Computed values

Formula	Space group	System	Functional	Remark	Result
α-cristobalite SiO2(101) with 4.9 single silanols per nm²	-	C atom (in C4H9AlO; bonded to 3 H and C; one of 2 alike) of the adsorbed product of the step O-AlMe(OiPr)* + H → O-AlMe(OCMe2)* + H2 (earlier: AlMe2(OiPr) monomer binds at O-H and loses Me as CH4), coverage 0.61 per nm²	r2SCAN ΔSCF on r2SCAN+rVV10 geometries	its lab check passed, but had no case like this; the product may have lower forms	C 1s core-level binding energy (CLBE, from the surface's pre-adsorption vacuum level, aligned to one measured peak) 289.97 eV
single Cu atom on freestanding graphene with a four-atom vacancy (one C atom and its three neighbours missing)	-	-	r2SCAN+rVV10	this method missed its lab check	binding energy at the global-minimum site with respect to the free atom, positive if bound 2.75 eV; energy relative to bulk Cu at its deepest site 1.38 eV; lowest-energy-site energy with respect to an adatom on the pristine monolayer -2.13 eV
Al(CH3)3_ads + MoO2Br2_ads → Al(CH3)3Br_ads + MoO2Br_ads over Mo(111)	-	-	RPBE//rev-vdW-DF2	this method puts whole depositions too far uphill	reaction energy with each species adsorbed separately 1.03 eV
amorphous HfO2 with 6.7 OH per nm²	-	F atom (bonded to C; one of 2 alike) of intact adsorbed CHF3, coverage 0.84 per nm²	PBEsol ΔSCF on r2SCAN+rVV10 geometries	not checked against measurements; one small patch, and a learned potential made the glass	F 1s binding energy minus that of F bonded to C in gaseous CHF3 -1.30 eV
AlCl3F(ads) on IrAl(110) with Al/Ir termination	-	-	optB88-vdW//rev-vdW-DF2	the same calculation in rev-vdW-DF2 missed its lab check; some starts fell apart, so it may be short-lived	E_f (vs. Al(s), HCl(g), HF(g), H2(g)) -6.44 eV
a 4-atom Pd cluster on Ru(0001)	-	lowest form found, unreacted with the surface	r2SCAN+rVV10	this method missed its lab check; a larger cell may hold a lower, longer shape; this method wrongly makes the bulk metal magnetic	formation energy per atom relative to the bulk metal 0.07 eV
alumina	-	primary knock-on oxygen atom, corundum lattice, 190-atom box at 0 K, 42.8 eV transferred to an atom with 4 bonds to Al, knock-on direction roughly 3° from [11-20], 24° from heading straight at a bonded atom, O atom 4.8 Å ahead lying 0.2 Å off the initial line of flight, single simulation	DFT-r2SCAN	not checked against measurements	trajectory maximum of E_pot − E_pot(perfect crystal) 30.37 eV
amorphous InGaZnO4 with 6.9 OH per nm²	-	O atom (in ClMoO2; bonded to Mo; accepting an H bond from O; one of 2 alike) of the adsorbed product of the step O-H* + MoO2Cl2 → O-MoO2Cl* + HCl, coverage 0.86 per nm²	r2SCAN ΔSCF on r2SCAN+rVV10 geometries	not checked against measurements; one small patch, and a learned potential made the glass; the surface is metastable, as it has a lower form; the product may have lower forms	initial-state contribution to the oxygen 1s chemical shift from oxygen bonded to molybdenum in MoO2Cl2 vapour -1.19 eV
anatase TiO2 with 1 Al for Ti and 1 interstitial H in 16 formula units	-	lowest arrangement found, stress-free	DFT-PBEsol	the same calculation in r2SCAN+rVV10 missed its lab check; the rutile cell can't hold a distortion that may lower it; these methods wrongly put other TiO2 phases below rutile	ΔE_tot w.r.t. the rutile-type phase -45.6 meV per formula unit
antipolar o-Hf0.5Zr0.5O2 (Pbca) with Ti substituted at 6.25% of the cation sites	-	0% biaxial strain relative to the polar phase's (001) plane, lowest-energy orientation for this phase, one Hf15Zr15Ti2O64 SQS cell	DFT-r2SCAN	not checked against measurements	energy relative to the polar orthorhombic Pca2_1 film -6.2 meV per formula unit
V_O defect in amorphous In-Ga-Zn oxide, In/Ga/Zn = 1/2/1	-	171-atom supercell, sample 6	HSE06 (relaxed in HSE06) + transition-state theory with r2SCAN prefactors	a learned potential made the glass; not checked against measurements	lg(D / cm² s⁻¹) at 100 °C for q = +2 -19.1; lg(D / cm² s⁻¹) at 200 °C for q = +2 -15.4; lg(D / cm² s⁻¹) at 300 °C for q = +2 -12.9; lg(D / cm² s⁻¹) at 400 °C for q = +2 -11.2
elementary step CH3CHCHC* + * → CH3CCHC* + H* on Rh(111)	-	-	RPBE//rev-vdW-DF2	-	forward activation barrier from the adsorbed reactant 0.69 eV
hydroxylated monoclinic ZrO2 (-111) surface with a bridging OH density of 4.5 nm⁻²	-	reaction O-H* + HfCl4 → O-HfCl3* + HCl at a full inhibitor layer of acetylacetone (enol) (bound by Hacac + OH* → C5H7O2* + H2O; 3.0 per nm²), 1.33 nm² supercell	HSE06-D3(BJ)//r2SCAN+rVV10	not checked against measurements; from a constrained structure, not a true saddle	TS energy relative to separated reactants -0.12 eV; surface reaction barrier starting from the adsorbed state 0.37 eV; change in transition-state energy on inhibition, inhibited minus uninhibited, most favourable site on each surface 2.69 eV
titanium disilicide	Fddd, orthorhombic	suspended (001)-oriented film, 1.07 nm in thickness,, a shortest and c longest, 5 atomic planes, 5.1 ordered F adatoms per nm² on the top side, I ∥ [1-10] at 300 K	RPBE on rescaled r2SCAN geometries	not checked against measurements	ballistic conductance per unit width at E − EF = -0.2 eV 5.80 G₀/nm; ballistic conductance per unit width at E − EF = -0.1 eV 4.85 G₀/nm; ballistic conductance per unit width at E − EF = +0.1 eV 5.14 G₀/nm; ballistic conductance per unit width at E − EF = +0.2 eV 6.23 G₀/nm
rutile TiO2 with 3 Sn for Ti in 8 formula units	-	one quasi-random cell, stress-free, space group Imm2, the ideal rutile cell's axes a ≤ b, single domain at 0 K and fixed strain	r2SCAN+rVV10 with PBEsol's Born charges and ε∞	this method missed its lab check; functionals give different space groups; the cell is polar, so this may be a frozen ferroelectric's response; undoped rutile TiO2 comes out much too soft	average static permittivity ⟨εs⟩ 50.2; static dielectric constant along a 52.6; b-axis static dielectric constant 52.6; c-axis static dielectric constant 45.4
gas-phase dissociation SbMe2(NHMe) → SbMe2 + NHMe	-	-	PBE0-D3(BJ)//ωB97X-D3(BJ)	not checked against measurements	dissociation energy at 0 K 2.38 eV
rutile modification of TiO2	-	(001) film, in-plane lattice fixed 25% of the way from stress-free to that of WO2, I-4 structure	r2SCAN+rVV10	not checked against measurements; its symmetry isn't settled	theoretical energy band gap 2.27 eV
[CoBr(H2O)5]⁺ dissolved in water	-	octahedral, spin multiplicity 4	ωB97M-V/SMD//B3LYP-D4 with 12 explicit outer waters	-	total IAO charge of the explicit outer hydration shell 0.38 e
the transition state of the gas-phase ligand exchange WCl6 + Al(C2H5)3 → W(C2H5)Cl5 + Al(C2H5)2Cl	-	singlet path	ωB97X-D3(BJ)	-	r(Al–Cl) for the bond being formed 2.30 angstrom; Mayer bond order (MBO) of the Al–Cl bond being formed 0.51
amorphous mixed oxide of indium, gallium and zinc in the atomic proportions 4:2:3	-	Zn atom (bonded to 4 O; 3.17 Å from the defect) at interstitial H (charge +1; as a hydroxyl; nearest metals Zn at 2.4 Å, In at 2.5 Å, Zn at 2.6 Å, In at 2.7 Å and Ga at 3.0 Å)	DFT-r2SCAN	such values missed their lab check; a learned potential made the glass	C_Q(⁶⁷Zn) -13.9 MHz; electric field gradient asymmetry parameter 0.47
Ca–V pair (neutral atoms, isolated)	-	lowest state found, E(AB) − E(A) − E(B)	scalar-relativistic Hartree-Fock	not checked against measurements	E_int at R = 1.8 Å 6.031 eV; E_int at R = 2 Å 3.959 eV; E_int at R = 2.2 Å 2.632 eV; E_int at R = 2.4 Å 1.705 eV
the gas-phase dissociation nPrNH2 → nPr + NH2	-	parent molecule: propylamine	r2SCAN-D4//ωB97X-D3(BJ)	not checked against measurements	dissociation energy at 0 K 3.25 eV
gaseous HfCl4(PMe3)⁺	-	doublet, cation of: tetrachloro(trimethylphosphine)hafnium	ωB97X-D3(BJ)	-	largest angle subtended at Hf by Cl and P 180 degrees
the reaction Mo(CH3C(CH2)(CH3)N)((CH3)3CN)(N(CH3)2)2* → Mo((CH3)3CN)(N(CH3)2)2* + CH3C(CH2)(CH3)N* on Si-terminated hexagonal MoSi2(10-11)	-	-	harmonic transition-state theory on RPBE//rev-vdW-DF2	the saddle has no imaginary mode on a rigid slab; the barrier may be too low, as DFT didn't follow the whole path	decadic logarithm of the forward rate coefficient in s⁻¹ at 200 °C 12.9; decadic logarithm of the forward rate coefficient in s⁻¹ at 300 °C 13.1; decadic logarithm of the forward rate coefficient in s⁻¹ at 400 °C 13.1; log10 of the backward rate constant in site⁻¹ s⁻¹ at 300 °C and unit coverages 1.5